formula  symmetry  functional  result
TlCrSnS4  Pm  r²SCAN+rVV10  spacing between the uppermost valence band and the next one of like spin 0.02 eV
ordered Hf₀.₇₅Ti₀.₂₅Rh  P4/mmm, #123  r2SCAN  real part of the relative permittivity at 633 nm -1.4; imaginary permittivity ε″ at 633 nm 10